crystal & space group & method & density [g/cm³] & energy above competing phases [meV/atom] & states at Fermi level [per eV per atom] \\
\hline
SmIr3B2 & P6/mmm & r2SCAN meta-GGA & 15.28 & 20 & 0.30 \\